Simulation summary

Crystal  Space group  Case  Theory  Remark  ⁴⁷Ti Fermi contact term a$_{iso}$ [MHz]  ⁴⁷Ti anisotropic hyperfine coupling b (A∥ = a + 2b) [MHz]
4H-SiC  P63mc  Be on Si's site next to Ti on Si's site, 4H polytype, charge -1, spin 1/2, on the hexagonal site of Si and the quasi-cubic site of Si, about C1 symmetry, nucleus: Ti with 4 C at 1.95 to 2.06 Å, part of the defect, 4.42 Å from the atom with the most spin  DD-PBE0 on HSE06 geometries  transition-metal guests' couplings missed their lab check  -0.11  -0.58
rutile TiO2  P42/mnm  Co on Ti's site, charge -1, spin 2, about D2h symmetry, nucleus: Ti with 6 O at 1.94 to 1.99 Å, 3.55 Å from the atom with the most spin, mean of 4 alike  HSE  hardly checked against measurements for such a metal; the ground state is unsure  -0.19  -0.18